{"formula": "cubic BiY2Te", "sg": "Fd-3m, #227", "xc": "SevenNet-0 (machine-learned potential)", "volume [A^3/atom]": 30.5}
{"formula": "orthorhombic Co2IrNb", "sg": "Amm2, #38", "xc": "MACE-MPA-0 (machine-learned potential)", "volume [A^3/atom]": 13.3}
{"formula": "tetragonal Pd2NpSi2", "sg": "I4/mmm, #139", "xc": "LDA", "net magnetization [μB/atom]": 0.00}
{"formula": "orthorhombic Mo5Hf", "sg": "Cmmm, #65", "case": "lattice fixed to that of TiMo5", "xc": "SevenNet-l3i5 (machine-learned potential)", "Hill shear modulus [GPa]": 36.52, "Hill Young's modulus EH [GPa]": 105.1, "Poisson's ratio (Hill)": 0.439, "polycrystalline longitudinal elastic wave velocity vl [km s⁻¹]": 5.407, "shear sound speed (polycrystalline) [km s⁻¹]": 1.783, "Debye temperature from elastic wave velocities [K]": 240.4}
{"formula": "tetragonal AgGdOSe", "sg": "P4/nmm, #129", "xc": "HSE06", "calculated E_gap [eV]": 2.08}
{"formula": "trigonal Pd2Co3Ge3", "sg": "P3m1, #156", "xc": "LDA", "net magnetization [μB/atom]": 0.22}
{"formula": "Ni5In2", "sg": "Cccm", "xc": "PET-OMat-S (machine-learned potential)", "bulk modulus B0 [GPa]": 142}
{"formula": "Ti5Rh3", "sg": "Im-3m", "xc": "PET-OMat-S (machine-learned potential)", "Hill shear modulus [GPa]": 46.36, "Hill Young's modulus EH [GPa]": 126.9, "C11 [GPa]": 219.1, "C12 [GPa]": 131.8, "C44 [GPa]": 48.25, "Poisson's ratio (Hill)": 0.369}
{"formula": "C7H9NO2S", "sg": "P1", "case": "at 3 GPa", "xc": "rVV10", "remark": "doubtful: the cell isn't fully relaxed", "average electron effective mass [m₀]": 1.73}
{"formula": "monoclinic CoTaScSi2", "sg": "C2/m, #12", "case": "pressurized to 2 GPa", "xc": "PBEsol", "calculated E_gap [eV]": 0.00}
{"formula": "tetragonal SnIr4Sc2Ge", "sg": "P4/nmm, #129", "xc": "PBEsol", "volume [A^3/atom]": 15.6}
{"formula": "tetragonal HfKRbCl6", "sg": "I-4, #82", "xc": "HSE06", "volume [A^3/atom]": 30.8}